Hg4STe3 (Pmm2, #25), neutral H at an interstitial site, 32-atom supercell, elemental reference states / PET-OMAD-S (machine-learned potential) / formation enthalpy 0.1 eV
InGa3Sb4 (Amm2), neutral Sb vacancy (next to 4 Ga), 32-atom cell, from the pure elements / PET-OMat-S (machine-learned potential) / formation enthalpy 2.6 eV
Bi4GeTe7 (P-3m1, #164), neutral missing Te atom (site 4 of 4), 36-atom supercell, elemental reference states / DFT-LDA (remark: doubtful: it includes the strain energy of another functional's geometry) / formation enthalpy 2.2 eV
C3Ta2V (I4/mmm, #139), neutral missing C atom (next to 2 Ta and 4 V), 30-atom supercell, elemental reference states / GGA-PBE (remark: doubtful: it includes the strain energy of another functional's geometry) / formation enthalpy -0.2 eV
AgTi (P4/nmm, #129), neutral C at an interstitial site, silver-rich, 32 atoms/cell / r2SCAN meta-GGA (remark: doubtful: it includes the strain energy of another functional's geometry) / formation enthalpy -0.1 eV
IrNi2PtSi4 (Pm, #6), neutral Ni-on-Pt antisite defect, 32-atom supercell, elemental reference states / r2SCAN meta-GGA (remark: doubtful: it includes the strain energy of another functional's geometry) / formation enthalpy 0.5 eV
calcium nitride hydride (P-3m1, #164), neutral missing H atom, 36-atom supercell, elemental reference states / GGA-PBEsol / formation enthalpy 1.1 eV
O5ScSiY (C2, #5), neutral missing O atom (site 2 of 10), 32-atom supercell, elemental reference states / r2SCAN meta-GGA / formation enthalpy 7.0 eV
C2NbV (R-3m, #166), neutral missing Nb atom, 28-atom supercell, elemental reference states / PET-MAD-S 1.6 (machine-learned potential) / formation enthalpy 4.6 eV
CGa2S (R3m, #160), neutral H at an interstitial site, 28-atom supercell, elemental reference states / PBEsol+D3(BJ) (remark: doubtful: it includes the strain energy of another functional's geometry) / formation enthalpy 0.5 eV
Mg2CdZn3O6 (P3m1), neutral Mg interstitial, 36-atom cell, from the pure elements / MACE-MPA-0 (machine-learned potential) / formation enthalpy -0.4 eV
SiSn (Ama2, #40), neutral H at an interstitial site, tin-rich, 48 atoms/cell / PET-OMat-S (machine-learned potential) / formation enthalpy 0.3 eV
GaIn2N9Sc6 (P-31m, #162), neutral missing N atom (site 1 of 3), 36-atom supercell, elemental reference states / PET-OMat-S+D3(BJ) (machine-learned potential) / formation enthalpy 2.5 eV
Ag3Al (Pm-3m, #221), neutral missing Al atom, aluminum-rich, 32 atoms/cell / PET-OMat-S (machine-learned potential) / formation enthalpy 0.7 eV
Ge2O8SiSn (P1, #1), neutral Si-on-Ge antisite defect (site 1 of 2), 36-atom supercell, elemental reference states / GGA-PBE (remark: doubtful: it includes the strain energy of another functional's geometry) / formation enthalpy -3.8 eV
B2 RuAl (Pm-3m), neutral Ru-on-Al antisite, 32-atom cell, Ru-rich / GGA-PBEsol / formation enthalpy 1.2 eV
Si2Sn (Cm, #8), neutral missing Si atom (next to 2 Si and 2 Sn), tin-rich, 30 atoms/cell / GGA-PBE / formation enthalpy 2.5 eV
MoN2Ta (P-3m1, #164), neutral Ta-on-Mo antisite defect, 36-atom supercell, elemental reference states / GGA-PBEsol / formation enthalpy -1.2 eV
Li8PbO6 (R-3), neutral Li vacancy (3-fold site), 30-atom cell, from the pure elements / PET-OMat-S (machine-learned potential) / formation enthalpy 3.7 eV
HfO8Sn3 (Cmmm, #65), neutral Hf-on-Sn antisite defect (site 1 of 2), 24-atom supercell, elemental reference states / PET-MAD-S 1.6 (machine-learned potential) / formation enthalpy -5.6 eV
AlGaIn2O6 (Cm, #8), neutral Ga-on-In antisite defect (site 1 of 2), 30-atom supercell, elemental reference states / MACE-MPA-0 (machine-learned potential) / formation enthalpy -0.4 eV
MgCdZnO3 (Cm), neutral Cd vacancy (site 1 of 2), 36-atom cell, from the pure elements / PBE+D3 (remark: doubtful: it includes the strain energy of another functional's geometry) / formation enthalpy 5.1 eV
As2C2Te (P-3m1, #164), neutral missing C atom, 35-atom supercell, elemental reference states / rSCAN (remark: doubtful: it includes the strain energy of another functional's geometry) / formation enthalpy -1.6 eV
In3Ga2AlN6 (Cm), neutral Ga-on-In antisite (site 1 of 3), 36-atom cell, from the pure elements / r2SCAN+rVV10 (remark: doubtful: it includes the strain energy of another functional's geometry) / formation enthalpy -1.3 eV